Q: What does ωB97M-V/SMD//B3LYP-D4 give for the second TS in the Si-O bond-breaking reaction of the SiO2 model cluster Si(OH)F2-OSiH3 with HF2⁻(aq) (4 further explicit waters, etchant at 1 mol/L, associative path; at this point: Si-F forms and H transfer)?
A: The WBI(Si–O_leaving) is 0.62, the q_IAO(central Si) is 1.96 e, the partial charge on the leaving oxygen from intrinsic atomic orbital analysis is -1.04 e and the Si-F Wiberg bond order (forming bond) is 0.17.

Task: estimate the r²SCAN+rVV10 result for the etch step *PtF4 + *F → PtF5(g) (the Pt is an adatom, and takes F from the terrace) on Pt(111) with a terrace F coverage of 8.4 nm⁻² (1.07 nm² cell) (remark: not checked against measurements; its electronic state is in doubt).
Answer: reaction energy with the products still adsorbed 0.31 eV and reaction energy to the adsorbed product in its most stable configuration found 0.20 eV

Task: estimate the LC-ωPBE-D3(BJ)/SMD//B3LYP-D4 result for the aqueous cleavage of the Si-O bond of Si(CH2SiH3)(OH)2-OSiH3 (a cluster model of a low-k film or a silane's monolayer) by F⁻ (3 further explicit waters, etchant at 1 mol/L, associative path) (remark: this method missed its lab check).
Answer: Gibbs free energy of activation ΔG‡ at 25 °C for the greatest climb from the reactants or any previously reached minimum 75.9 kJ mol⁻¹ and log10 of the reaction rate per bond in 1/s from the Eyring equation at 25 °C with 1 M etchant -0.5

Task: estimate the transition-state theory on optB88-vdW//r²SCAN+rVV10 result for the reaction [C6H13S]* + HfCl4 → Cl* + [C6H13S]HfCl3 at a full inhibitor layer of hexanethiol (bound by HexSH → C6H13S* + ½ H2; 5.7 per nm²) on clean Ru(0001) (1.57 nm² cell, gas at 10 Pa) (remark: not checked against measurements; from a constrained structure, not a true saddle; the top may be a constrained point on the way into the layer; with estimated vibrations).
Answer: Ea(from adsorbed state, 250 °C) in the Arrhenius rate law 2.92 eV, log10 of the rate constant from the adsorbed state in s⁻¹ at 250 °C -16.1 and log10 of the reactive uptake coefficient at 250 °C -29.9

Task: estimate the r2SCAN meta-GGA result for a Ga atom (bonded to 5 O; 3.01 Å from the defect) at interstitial H (charge -1; as H on metal; nearest metals Ga at 1.8 Å, In at 2.1 Å, Zn at 2.6 Å, Zn at 2.7 Å and In at 3.0 Å) in amorphous phase of In-Ga-Zn-O with 2:1:1 cation stoichiometry (remark: such values missed their lab check; a learned potential made the glass; usually not the lowest form at this charge).
Answer: ⁷¹Ga C_Q 15.1 MHz and quadrupolar asymmetry parameter ηQ 0.39

Task: estimate the HSE06 + transition-state theory with a kT/h prefactor result for the near-interface indium dangling bond (backed by two phosphorus atoms and one oxygen atom) in a stack of Al2O3 on indium-terminated InP(001) (0.5 Å into the InP from interface 1, the upper cation-terminated (001) face of InP against Al2O3, total charge 0, reaction: In• + H2 → In-H + H) (remark: one path at one site in one model; the released atom ends up bonded, not free; not checked against measurements).
Answer: log10 of the zero-point-energy-corrected forward reaction frequency in Hz (s⁻¹) at 125 °C -1.2 and log10 of the zero-point-energy-corrected forward reaction frequency in Hz (s⁻¹) at 400 °C 4.8

Task: estimate the rev-vdW-DF2 result for Ta(N(CH3)2)3N adsorbed on N-terminated ε-TaN(10-11) (remark: this method missed its lab check).
Answer: formation energy relative to Ta(s), CH4(g), NH3(g) and H2(g) 0.27 eV

Q: What does r2SCAN meta-GGA give for Cl segregant at the Ta-terminated Rh(111)/WC-type TaN(0001) coincidence interface (one solute atom per 1.00 nm², matched at 16:13 surface cells, rotated by 13.9°, TaN strained by 1.5% and 1.5%) (remark: this method missed its lab check; an idealized interface, with no sites tried inside the TaN; the host has moments that may be an artifact; the conductor would break within itself first)?
A: The Rice-Wang strengthening energy per solute atom (positive = strengthening, negative = embrittling), solute remaining on the TaN surface is -5.94 eV and the ΔW_sep (solute on the TaN fracture surface) is -0.95 J m⁻².

Task: estimate the DD-PBE0 on HSE06 geometries result for interstitial Cu (Cu(i)) in α-quartz silicon(IV) oxide (charge +2, spin 1/2, about C1 symmetry, nucleus: Si with 4 O at 1.57 to 1.69 Å, 2.76 Å from the atom with the most spin, the higher in isotropic coupling's size of 2 such) (remark: the isotropic part lacks core polarization).
Answer: isotropic part of the ²⁹Si hyperfine tensor 3.08 MHz and anisotropic HF interaction constant b for ²⁹Si (defined by A∥ = a + 2b) -0.57 MHz

Task: estimate the HSE06 on r²SCAN geometries result for B-doped Si (Fd-3m, 3.9×10²⁰ cm⁻³, 0.781 at.% substitutional B) (periodic array of neutral dopants, at the undoped r2SCAN lattice, no spin-orbit coupling) (remark: not checked against measurements).
Answer: dopant-induced VB edge shift (host-core reference) 0.061 eV, remaining spectral weight at the top of the valence band 99 %, B share of the VB edge 1.3 %, CBM shift upon doping, with host-core alignment 0.035 eV, band-unfolding weight of the CBM state 100 % and B contribution to the conduction band minimum 0.2 %

Task: estimate the HSE06 (partly with r²SCAN force constants) + T-matrix and Boltzmann transport result for an Al substitutional (Al(Ge)) in germanium-I (charge -1, no free-carrier scattering, 1e20 defects/cm³) (remark: the same calculation in r2SCAN missed its lab check on dopants that give free carriers).
Answer: avg. phonon-defect scattering rate (ΔM only, f = 0.5 THz) 0.0040 ns⁻¹, avg. phonon-defect scattering rate (ΔM only, f = 1 THz) 0.067 ns⁻¹, avg. phonon-defect scattering rate (ΔM only, f = 1.5 THz) 0.40 ns⁻¹, avg. phonon-defect scattering rate (ΔM only, f = 2 THz) 2.5 ns⁻¹, avg. phonon-defect scattering rate (ΔM only, f = 3 THz) 16 ns⁻¹ and avg. phonon-defect scattering rate (ΔM only, f = 4 THz) 23 ns⁻¹

Task: estimate the rev-vdW-DF2//r²SCAN+rVV10 result for the reaction Si-H* + MoCl5 → Si-MoCl4* + HCl at a full inhibitor layer of butylphosphonic acid (bound by BuPO3H2 + H* → PC4H10O3* + H2; 5.1 per nm²), less one molecule per cell, on Si(100)-(2×1), with one H on each dimer atom (1.18 nm² cell) (remark: not checked against measurements; the separated products may be too high).
Answer: reaction energy from the separated reactants to the separated products 1.17 eV

Q: What does transition-state theory on PBEsol with r²SCAN+rVV10's prefactor give for a single Co adatom on the Cu_0.75In_0.25 top layer of Cu(111) (remark: not checked against measurements; the added element's arrangement is assumed; the prefactor is assumed, and may be tenfold off)?
A: The exchange frequency per pathway with a surface atom at 25 °C is 0.011 s⁻¹, the exchange frequency per pathway with a surface atom at 100 °C is 8.6 s⁻¹, the exchange frequency per pathway with a surface atom at 250 °C is 18000 s⁻¹ and the exchange frequency per pathway with a surface atom at 400 °C is 1.2e+06 s⁻¹.

Q: What does HISS give for an As antisite on the In site (As(In)) in CuAu-I ordered GaInAs2 (P-4m2) (net spin 0 μB at charge +2 and 1 μB at charge +1) (remark: such values missed their lab check)?
A: The full width at half maximum of the emission band at 0 K for hole capture at charge +1 is 0.14 eV.

Q: What does harmonic transition-state theory on rev-vdW-DF2 give for N(CH3)3(a) → CH3N(CH2)CH3(a) + H(a) on the W(110) facet (remark: this method missed its lab check on barriers)?
A: The log₁₀ of the forward rate constant kf (s⁻¹) at 200 °C is 8.0, the log₁₀ of the forward rate constant kf (s⁻¹) at 300 °C is 8.8, the log₁₀ of the forward rate constant kf (s⁻¹) at 400 °C is 9.4, the common logarithm of the rate constant of the back reaction in s⁻¹ per site, at 300 °C and unit coverages is 0.5 and the log10 γ at 300 °C, γ = reaction probability per gas-surface collision is 0.0.

Q: What does RPBE//rev-vdW-DF2 give for scission of surface-bound CH3NH2 into surface-bound CH3 and NH2 on the Al/Rh termination of RhAl(110)?
A: The Ea from the adsorbed reactant is 2.20 eV and the apparent activation barrier, referenced to the gas-phase reactant is 1.71 eV.